Simulation summary

compound	case	functional	remark	result
O₂* dissociation to 2 O* on Cp/Ru(0001) at 1.3 Cp/nm²	1.59 nm² cell	optB88-vdW//rev-vdW-DF2	the same calculation in rev-vdW-DF2 missed its lab check on clean surfaces' barriers; an adsorbed state may be short-lived; it may split as it lands	barrier height from the adsorbed reactant to the transition state 0.00 eV
the reaction SiH3N(CH3)2* → SiH2N(CH3)2* + H* on Mo(110)	-	rev-vdW-DF2	this method missed its lab check; it probably has a faster way to split	barrier height from the adsorbed reactant to the transition state 0.04 eV; apparent activation energy relative to the gas-phase reactant -2.96 eV